| Crystal | System | Functional | Remark | Result |
|---|---|---|---|---|
| non-crystalline In-Ga oxide of metal composition In:Ga = 1:1 | In atom (neighbours O at 2.11, 2.12, 2.16, 2.18, 2.27 and 2.54 Å; nearest metal In at 3.21 Å; 4.76 Å from the defect) at an O vacancy (charge +1; the missing O was bonded to 1 In and 2 Ga; nearest metals Ga at 1.9 Å, Ga at 2.0 Å, In at 2.5 Å, In at 2.9 Å and Ga at 3.2 Å) | HSE06 on r2SCAN geometries | a learned potential made the glass; it may ionize in a larger cell; this form is never the stable one in HSE06 | s-channel spin population in the atom's projector augmented-wave sphere 0.005 electrons; on-site p spin magnetisation within the PAW radius 0.003 electrons; d-projected spin population within the atomic PAW sphere 0.001 electrons |
| non-crystalline In-Ga oxide of metal composition In:Ga = 2:1 | In atom (neighbours O at 1.95, 2.03, 2.04 and 2.07 Å; nearest metal In at 3.12 Å; 4.68 Å from the defect) at an O vacancy (charge +1; the missing O was bonded to 2 In and 1 Ga; nearest metals Ga at 1.9 Å, In at 2.0 Å, In at 2.7 Å, In at 3.3 Å and In at 3.5 Å) | HSE06 on r2SCAN geometries | a learned potential made the glass; it may ionize in a larger cell; this form is never the stable one in HSE06 | s-channel spin population in the atom's projector augmented-wave sphere 0.002 electrons; on-site p spin magnetisation within the PAW radius 0.001 electrons; d-projected spin population within the atomic PAW sphere 0.000 electrons |
| non-crystalline In-Ga oxide of metal composition In:Ga = 1:2 | O atom (neighbours Ga at 1.88 Å (which has 4 O), In at 2.11 Å (5 O), In at 2.14 Å (5 O); 2.93 Å from the defect) at an O vacancy (charge +1; the missing O was bonded to 4 In; nearest metals In at 2.2 Å, In at 2.3 Å, In at 2.3 Å, Ga at 3.3 Å and Ga at 3.6 Å) | LAK on r2SCAN geometries | a learned potential made the glass; it may ionize in a larger cell; this form is never the stable one in HSE06 | s-channel spin population in the atom's projector augmented-wave sphere 0.010 electrons; on-site p spin magnetisation within the PAW radius 0.065 electrons |
| amorphous In-Ga-Zn oxide (In:Ga:Zn = 1:2:1) | In atom (neighbours O at 2.03, 2.06, 2.08 and 2.12 Å; nearest metal Zn at 3.11 Å; 2.55 Å from the defect) at an O vacancy (charge +1; the missing O was bonded to 1 In, 1 Ga and 1 Zn; nearest metals Ga at 1.9 Å, Zn at 2.3 Å, In at 2.5 Å, Ga at 3.2 Å and Zn at 3.2 Å) | HSE06 on r2SCAN geometries | a learned potential made the glass; this form is never the stable one in HSE06 | s-channel spin population in the atom's projector augmented-wave sphere 0.008 electrons; on-site p spin magnetisation within the PAW radius 0.003 electrons; d-projected spin population within the atomic PAW sphere 0.002 electrons |
| amorphous indium gallium zinc oxide with an atomic ratio of In:Ga:Zn = 1:1:4 | O atom (neighbours Ga at 1.84 Å (which has 3 O), Ga at 1.86 Å (4 O), Zn at 2.03 Å (4 O); 2.85 Å from the defect) at an O vacancy (charge +1; the missing O was bonded to 2 Ga and 2 Zn; nearest metals Ga at 1.8 Å, Ga at 1.9 Å, Zn at 2.5 Å, Zn at 2.7 Å and Zn at 3.3 Å) | r2SCAN | a learned potential made the glass; it may ionize in a larger cell; this form is never the stable one in HSE06 | s-channel spin population in the atom's projector augmented-wave sphere 0.006 electrons; on-site p spin magnetisation within the PAW radius 0.036 electrons |
| low-density a-InGaZnO4 (ρ = 5.24 g/cm³) | O atom (neighbours Ga at 1.89 Å (which has 3 O), Ga at 1.97 Å (4 O), In at 2.12 Å (5 O); 2.36 Å from the defect) at an O vacancy (charge +1; the missing O was bonded to 2 In, 1 Ga and 1 Zn; nearest metals Ga at 1.8 Å, Zn at 2.3 Å, In at 2.4 Å, In at 3.1 Å and Ga at 3.7 Å) | LAK on r2SCAN geometries | a learned potential made the glass; this form is never the stable one in HSE06 | s-channel spin population in the atom's projector augmented-wave sphere 0.011 electrons; on-site p spin magnetisation within the PAW radius 0.059 electrons |
| amorphous Ga2O3 (a-Ga2O3) | Ga atom (neighbours O at 1.83, 1.85 and 1.94 Å; nearest metal Ga at 3.06 Å; 1.91 Å from the defect) with the most spin in its sphere at an O vacancy (charge +1; the missing O was bonded to 3 Ga; nearest metals Ga at 1.9 Å, Ga at 2.2 Å, Ga at 2.6 Å, Ga at 2.7 Å and Ga at 2.9 Å) | r2SCAN | a learned potential made the glass; this form is never the stable one in HSE06 | s-channel spin population in the atom's projector augmented-wave sphere 0.149 electrons; on-site p spin magnetisation within the PAW radius 0.111 electrons; d-projected spin population within the atomic PAW sphere 0.002 electrons |
| amorphous indium gallium zinc oxide with an atomic ratio of In:Ga:Zn = 5:1:6 | H atom (neighbours Zn at 1.75 Å (which has 3 O), Zn at 1.87 Å (4 O), In at 2.24 Å (3 O); nearest O at 2.48 and 2.60 Å) at an O vacancy holding one H (charge 0; as H on metal; the missing O was bonded to 2 In and 2 Zn; nearest metals Zn at 1.9 Å, Zn at 2.1 Å, In at 2.1 Å, In at 2.3 Å and In at 3.7 Å) | HSE06 on r2SCAN geometries | a learned potential made the glass; this form is never the stable one in HSE06 | s-channel spin population in the atom's projector augmented-wave sphere 0.084 electrons |
| amorphous In-Zn oxide (In:Zn = 1:2) | O atom (neighbours Zn at 1.99 Å (which has 4 O), Zn at 2.02 Å (4 O), Zn at 2.07 Å (4 O), In at 2.25 Å (5 O); 3.0 Å from the defect) at an O vacancy (charge +1; the missing O was bonded to 2 In and 1 Zn; nearest metals Zn at 1.7 Å, In at 1.8 Å, In at 2.3 Å, In at 3.3 Å and Zn at 3.6 Å) | LAK on r2SCAN geometries | a learned potential made the glass; this form is never the stable one in HSE06 | s-channel spin population in the atom's projector augmented-wave sphere 0.005 electrons; on-site p spin magnetisation within the PAW radius 0.078 electrons |
| amorphous indium gallium zinc oxide with an atomic ratio of In:Ga:Zn = 2:1:3 | In atom (neighbours O at 2.12, 2.13, 2.17 and 2.26 Å; nearest metal In at 3.16 Å; 2.06 Å from the defect) with the most spin in its sphere at an O vacancy (charge +1; the missing O was bonded to 2 In and 1 Zn; nearest metals In at 2.1 Å, In at 2.3 Å, Zn at 2.3 Å, In at 3.0 Å and In at 3.2 Å) | r2SCAN | a learned potential made the glass; this form is never the stable one in HSE06 | s-channel spin population in the atom's projector augmented-wave sphere 0.107 electrons; on-site p spin magnetisation within the PAW radius 0.072 electrons; d-projected spin population within the atomic PAW sphere 0.007 electrons |
| amorphous indium gallium zinc oxide with an atomic ratio of In:Ga:Zn = 2:1:2 | Zn atom (neighbours O at 1.91, 1.93 and 1.95 Å; nearest metal Zn at 2.88 Å; 2.29 Å from the defect) at an O vacancy (charge +1; the missing O was bonded to 2 In and 1 Zn; nearest metals In at 2.0 Å, In at 2.1 Å, Zn at 2.3 Å, Zn at 2.9 Å and Ga at 3.6 Å) | r2SCAN | a learned potential made the glass; it may ionize in a larger cell; this form is never the stable one in HSE06 | s-channel spin population in the atom's projector augmented-wave sphere 0.008 electrons; on-site p spin magnetisation within the PAW radius 0.009 electrons; d-projected spin population within the atomic PAW sphere 0.008 electrons |
| amorphous indium gallium zinc oxide with an atomic ratio of In:Ga:Zn = 1:3:2 | Ga atom (neighbours O at 1.80, 1.80 and 1.81 Å; nearest metal Zn at 2.99 Å; 1.82 Å from the defect) at an O vacancy (charge +1; the missing O was bonded to 2 In, 1 Ga and 1 Zn; nearest metals In at 1.7 Å, Ga at 1.8 Å, Zn at 2.6 Å, In at 2.6 Å and Ga at 3.7 Å) | LAK on r2SCAN geometries | a learned potential made the glass; this form is never the stable one in HSE06 | s-channel spin population in the atom's projector augmented-wave sphere 0.010 electrons; on-site p spin magnetisation within the PAW radius 0.036 electrons; d-projected spin population within the atomic PAW sphere 0.015 electrons |
| amorphous In-Ga-Zn oxide (In:Ga:Zn = 1:1:2) | Zn atom (neighbours O at 1.93, 1.94, 1.97 and 2.33 Å; nearest metal Zn at 2.59 Å; 2.06 Å from the defect) at an O vacancy (charge +1; the missing O was bonded to 1 Ga and 3 Zn; nearest metals Ga at 1.8 Å, Zn at 2.1 Å, Zn at 2.2 Å, Zn at 2.2 Å and In at 2.9 Å) | HSE06 on r2SCAN geometries | a learned potential made the glass; it may ionize in a larger cell; this form is never the stable one in HSE06 | s-channel spin population in the atom's projector augmented-wave sphere 0.012 electrons; on-site p spin magnetisation within the PAW radius 0.012 electrons; d-projected spin population within the atomic PAW sphere 0.006 electrons |
| amorphous In-Zn oxide (In:Zn = 1:1) | O atom (neighbours In at 2.05 Å (which has 4 O), Zn at 2.10 Å (4 O), Zn at 2.11 Å (4 O), In at 2.19 Å (5 O); 2.87 Å from the defect) at an O vacancy (charge +1; the missing O was bonded to 4 In; nearest metals In at 2.1 Å, In at 2.3 Å, In at 2.4 Å, In at 2.4 Å and Zn at 3.3 Å) | r2SCAN | a learned potential made the glass; it may ionize in a larger cell; this form is never the stable one in HSE06 | s-channel spin population in the atom's projector augmented-wave sphere 0.004 electrons; on-site p spin magnetisation within the PAW radius 0.029 electrons |
| non-crystalline Ga-Zn oxide of metal composition Ga:Zn = 5:1 | Ga atom (neighbours O at 1.85, 1.86, 1.91 and 1.96 Å; nearest metal Ga at 2.78 Å; 1.59 Å from the defect) at an O vacancy (charge +1; the missing O was bonded to 2 Ga and 1 Zn; nearest metals Ga at 1.6 Å, Ga at 1.7 Å, Zn at 2.2 Å, Ga at 2.9 Å and Ga at 3.2 Å) | r2SCAN | a learned potential made the glass; this form is never the stable one in HSE06 | s-channel spin population in the atom's projector augmented-wave sphere 0.044 electrons; on-site p spin magnetisation within the PAW radius 0.045 electrons; d-projected spin population within the atomic PAW sphere 0.013 electrons |
| amorphous indium gallium zinc oxide with an atomic ratio of In:Ga:Zn = 2:3:1 | O atom (neighbours Ga at 1.90 Å (which has 4 O), Ga at 1.93 Å (3 O), Zn at 2.12 Å (5 O), In at 2.48 Å (6 O); 2.84 Å from the defect) at an O vacancy (charge +1; the missing O was bonded to 1 In and 2 Ga; nearest metals Ga at 1.7 Å, In at 2.1 Å, Ga at 2.6 Å, Ga at 2.6 Å and Ga at 3.4 Å) | LAK on r2SCAN geometries | a learned potential made the glass; this form is never the stable one in HSE06 | s-channel spin population in the atom's projector augmented-wave sphere 0.009 electrons; on-site p spin magnetisation within the PAW radius 0.075 electrons |
| non-crystalline In-Zn oxide of metal composition In:Zn = 2:1 | Zn atom (neighbours O at 1.97, 1.97, 1.98, 2.17 and 2.27 Å; nearest metal Zn at 2.99 Å; 2.39 Å from the defect) at interstitial H (charge 0; as H on metal; nearest metals Zn at 1.7 Å, Zn at 2.4 Å, In at 2.8 Å, In at 3.1 Å and Zn at 3.2 Å) | LAK on r2SCAN geometries | a learned potential made the glass; the structure isn't a minimum in HSE06; this form is never the stable one in HSE06 | s-channel spin population in the atom's projector augmented-wave sphere -0.003 electrons; on-site p spin magnetisation within the PAW radius -0.004 electrons; d-projected spin population within the atomic PAW sphere 0.004 electrons |
| amorphous indium gallium zinc oxide with an atomic ratio of In:Ga:Zn = 1:3:6 | In atom (neighbours O at 2.07, 2.11, 2.20, 2.21, 2.26 and 2.32 Å; nearest metal Ga at 2.94 Å; 3.72 Å from the defect) at an O vacancy (charge +1; the missing O was bonded to 2 Ga and 1 Zn; nearest metals Ga at 1.5 Å, Ga at 1.6 Å, Zn at 3.0 Å, Zn at 3.1 Å and Zn at 3.5 Å) | r2SCAN | a learned potential made the glass; this form is never the stable one in HSE06 | s-channel spin population in the atom's projector augmented-wave sphere 0.002 electrons; on-site p spin magnetisation within the PAW radius 0.001 electrons; d-projected spin population within the atomic PAW sphere 0.000 electrons |
| amorphous indium gallium zinc oxide with an atomic ratio of In:Ga:Zn = 1:4:1 | O atom (neighbours Ga at 1.85 Å (which has 4 O), Zn at 1.93 Å (3 O), Ga at 2.01 Å (4 O); 2.54 Å from the defect) at an O vacancy holding one H (charge 0; as H on metal; the missing O was bonded to 2 Ga and 1 Zn; nearest metals Ga at 1.8 Å, Ga at 2.0 Å, Zn at 2.1 Å, Ga at 2.9 Å and Ga at 3.6 Å) | HSE06 on r2SCAN geometries | a learned potential made the glass; it may ionize in a larger cell; this form is never the stable one in HSE06 | s-channel spin population in the atom's projector augmented-wave sphere 0.012 electrons; on-site p spin magnetisation within the PAW radius 0.030 electrons |
| amorphous indium gallium zinc oxide with an atomic ratio of In:Ga:Zn = 3:2:1 | In atom (neighbours O at 2.10, 2.16, 2.17, 2.19 and 2.22 Å; nearest metal Zn at 2.94 Å; 4.79 Å from the defect) at an O vacancy (charge +1; the missing O was bonded to 3 In and 1 Ga; nearest metals In at 1.6 Å, Ga at 2.0 Å, In at 2.5 Å, In at 2.7 Å and Zn at 3.3 Å) | HSE06 on r2SCAN geometries | a learned potential made the glass; it may ionize in a larger cell; this form is never the stable one in HSE06 | s-channel spin population in the atom's projector augmented-wave sphere 0.010 electrons; on-site p spin magnetisation within the PAW radius 0.001 electrons; d-projected spin population within the atomic PAW sphere 0.000 electrons |
| amorphous Ga-Zn oxide (Ga:Zn = 2:1) | O atom (neighbours Ga at 1.84 Å (which has 5 O), Ga at 1.84 Å (3 O), Zn at 2.00 Å (4 O); 2.93 Å from the defect) at an O vacancy (charge +1; the missing O was bonded to 2 Ga and 1 Zn; nearest metals Ga at 1.4 Å, Ga at 1.8 Å, Zn at 2.6 Å, Ga at 3.5 Å and Zn at 3.6 Å) | HSE06 on r2SCAN geometries | a learned potential made the glass; this form is never the stable one in HSE06 | s-channel spin population in the atom's projector augmented-wave sphere 0.007 electrons; on-site p spin magnetisation within the PAW radius 0.047 electrons |
| amorphous indium gallium zinc oxide with an atomic ratio of In:Ga:Zn = 4:2:3 | Ga atom (neighbours O at 1.80, 1.83 and 1.93 Å; nearest metal Zn at 2.78 Å; 1.67 Å from the defect) with the most spin in its sphere at an O vacancy (charge +1; the missing O was bonded to 1 In, 1 Ga and 2 Zn; nearest metals Ga at 1.7 Å, Zn at 2.1 Å, Zn at 2.2 Å, In at 2.4 Å and Zn at 3.5 Å) | HSE06 on r2SCAN geometries | a learned potential made the glass; this form is never the stable one in HSE06 | s-channel spin population in the atom's projector augmented-wave sphere 0.096 electrons; on-site p spin magnetisation within the PAW radius 0.109 electrons; d-projected spin population within the atomic PAW sphere 0.010 electrons |
| amorphous indium gallium zinc oxide with an atomic ratio of In:Ga:Zn = 4:1:1 | O atom (neighbours In at 2.11 Å (which has 4 O), In at 2.11 Å (5 O), In at 2.24 Å (5 O); 2.19 Å from the defect) at an O vacancy holding one H (charge 0; as H on metal; the missing O was bonded to 2 In, 1 Ga and 1 Zn; nearest metals Zn at 1.9 Å, In at 1.9 Å, Zn at 2.7 Å, In at 2.7 Å and In at 3.5 Å) | HSE06 on r2SCAN geometries | a learned potential made the glass; it may ionize in a larger cell; this form is never the stable one in HSE06 | s-channel spin population in the atom's projector augmented-wave sphere 0.007 electrons; on-site p spin magnetisation within the PAW radius 0.097 electrons |
| amorphous indium gallium zinc oxide with an atomic ratio of In:Ga:Zn = 3:1:1 | In atom (neighbours O at 2.04, 2.06, 2.11 and 2.18 Å; nearest metal Ga at 3.06 Å; 2.29 Å from the defect) at an O vacancy (charge +1; the missing O was bonded to 2 In, 1 Ga and 1 Zn; nearest metals Ga at 1.6 Å, In at 2.2 Å, In at 2.3 Å, Zn at 2.6 Å and Ga at 3.2 Å) | LAK on r2SCAN geometries | a learned potential made the glass; the structure isn't a minimum in HSE06; it may ionize in a larger cell; this form is never the stable one in HSE06 | s-channel spin population in the atom's projector augmented-wave sphere 0.006 electrons; on-site p spin magnetisation within the PAW radius 0.000 electrons; d-projected spin population within the atomic PAW sphere 0.003 electrons |